HfPtGa5 (P4/mmm, No. 123); DFT (r2SCAN); bare Drude plasma energy: 5.76 eV; minimum unscreened plasma energy over polarizations: 4.30 eV; lowest-energy plasmon: 14.58 eV; quasi-static Q_LSPR (−ε1/ε2) at 633 nm: 0.20; solar energy absorption of an opaque layer: 34 %; daylight transmission at 10 nm thickness: 21 %